Computed values

Sc4As3Te in Cmmm, No. 65; r2SCAN+rVV10, from the optical spectrum; conduction-electron plasma energy: 3.64 eV
Cu3ZnMnS5 in R3m, No. 160, wavelength: 555, thickness: 200; r2SCAN, from the optical spectrum; conduction-electron plasma energy: 2.57 eV
YS2 in P4/nmm; r2SCAN, from the optical spectrum; conduction-electron plasma energy: 5.51 eV
WSi in P-6m2, No. 187; r2SCAN, from the optical spectrum; conduction-electron plasma energy: 3.92 eV
Sc4O2S3 in P6_3/mmc, No. 194; r2SCAN, from the optical spectrum; conduction-electron plasma energy: 2.25 eV
Mo2C8O2NCl2F2 in Amm2, No. 38; r2SCAN, from the optical spectrum; conduction-electron plasma energy: 3.67 eV
LaIn14As in P4/mmm, No. 123; r2SCAN+rVV10, from the optical spectrum; conduction-electron plasma energy: 6.93 eV
Sr2YO3 in Immm; r2SCAN+rVV10, from the optical spectrum; conduction-electron plasma energy: 4.38 eV
Ca3LaO4 in R-3m, No. 166; r2SCAN, from the optical spectrum; conduction-electron plasma energy: 3.07 eV
BaTi5N6 in P4/nmm, No. 129; r2SCAN, from the optical spectrum; conduction-electron plasma energy: 4.26 eV
Na2CrO2 in P-3m1, No. 164; r2SCAN, from the optical spectrum; conduction-electron plasma energy: 3.42 eV
RbBa3Ca12Nb16O48 in Fm-3, No. 202, wavelength: 633, thickness: 10; r2SCAN, from the optical spectrum; conduction-electron plasma energy: 4.05 eV
CaSc4Se4I2 in P-3m1, No. 164; r2SCAN+rVV10, from the optical spectrum; conduction-electron plasma energy: 2.46 eV
Nb2N3 in Pnma, No. 62; r2SCAN, from the optical spectrum; conduction-electron plasma energy: 2.62 eV
Cs2Rb2K2O in I4_1/acd, No. 142, wavelength: 633, thickness: 10; r2SCAN, from the optical spectrum; conduction-electron plasma energy: 2.29 eV
MnNb3S6 in P6322; r2SCAN, from the optical spectrum; conduction-electron plasma energy: 2.12 eV
Cu2In6O5Br5 in Immm; r2SCAN, from the optical spectrum; conduction-electron plasma energy: 2.41 eV
Na3W2O7 in Cmc2_1, No. 36; r2SCAN+rVV10, from the optical spectrum; conduction-electron plasma energy: 2.82 eV
BaIr2B2 in I4/mmm, No. 139; r2SCAN, from the optical spectrum; conduction-electron plasma energy: 3.24 eV
LaTa2O6 in P4/mmm, No. 123; r2SCAN, from the optical spectrum; conduction-electron plasma energy: 2.95 eV
NiCu3Ga4Al4 in R3m, No. 160; r2SCAN, from the optical spectrum; conduction-electron plasma energy: 6.07 eV
AgZnIn4 in I422, No. 97; r2SCAN, from the optical spectrum; conduction-electron plasma energy: 8.00 eV
Mg2HfZr3N6 in C2/m, No. 12, wavelength: 555, thickness: 200; PBEsol, from the optical spectrum; conduction-electron plasma energy: 4.98 eV
LaY3NiTe4 in R3m, No. 160; r2SCAN, from the optical spectrum; conduction-electron plasma energy: 4.79 eV
MnCd2In4Pb2 in C2/m, wavelength: 633, thickness: 10; r2SCAN, from the optical spectrum; conduction-electron plasma energy: 4.79 eV
In4Ge4O13F in F-43m, No. 216; r2SCAN+rVV10, from the optical spectrum; conduction-electron plasma energy: 2.46 eV
Hg2In3 in R-3m; r2SCAN, from the optical spectrum; conduction-electron plasma energy: 8.88 eV
Rh3Ga3Ge4 in Im-3m, No. 229; r2SCAN, from the optical spectrum; conduction-electron plasma energy: 3.45 eV
NaAs in Immm, No. 71; r2SCAN, from the optical spectrum; conduction-electron plasma energy: 5.28 eV
Ta3SiN4 in Pm-3m; r2SCAN, from the optical spectrum; conduction-electron plasma energy: 8.97 eV
Cs2Au3 in Immm, No. 71; r2SCAN, from the optical spectrum; conduction-electron plasma energy: 3.72 eV
Sn4O7F in Imm2, No. 44; r2SCAN, from the optical spectrum; conduction-electron plasma energy: 3.35 eV